First-principles data

## cubic SnBaO₃ (Pm3̄m)
r2SCAN0 results
static relative permittivity: 16
experiment: static permittivity 20 (perovskite, ceramic)

## Cd4TeSe3 (Pmm2)
B3LYP results
static relative permittivity: 11

## Ca2Ge7O16 (P-4b2)
HSE06 results
static relative permittivity: 9

## tetragonal ZnGa₂S₄ (zinc gallium sulfide) (P4̄2m)
r²SCAN results
static relative permittivity: 9

## rhombohedral GaMg₂SbO₆ (R3)
r²SCAN results
static relative permittivity: 11

## orthorhombic Al₂MgSiN₄ (Pmn2₁)
r²SCAN results
static relative permittivity: 8

## orthorhombic Ca₂SnO₄ (calcium tin oxide) (Pbam)
HSE06 results
static relative permittivity: 12

## Mg2CdO3 (P-3m1)
r2SCAN0 results
static relative permittivity: 12

## monoclinic Cd₃PI₃ (Pm)
r2SCANh results
static relative permittivity: 8

## orthorhombic CdInCrS₄ (cadmium indium chromium sulfide) (Imma)
r2SCAN, with PBEsol+U's ε∞ results
static relative permittivity: 13

## CuMg2GaS4 (Pmn21)
B3LYP results
static relative permittivity: 8

## Ge19Sb4I4 (P-43n)
r2SCAN0 results
static relative permittivity: 20

## orthorhombic YScO₃ (yttrium scandium oxide) (Ibca)
PBE0 results
static relative permittivity: 15
experiment: YScO3 (amorphous): static permittivity 17 (film)

## orthorhombic Mg₄TeSe₂S (Pmn2₁)
r2SCANh results
static relative permittivity: 7

## monoclinic CaV₂O₆ (calcium vanadium oxide) (C2/m)
r²SCAN results
static relative permittivity: 11
experiment: static permittivity 10.2 (monoclinic, ceramic, microwave frequency, 95.5% dense)

## tetragonal InAgSiS₄ (I4̄)
r2SCAN+rVV10 results
static relative permittivity: 9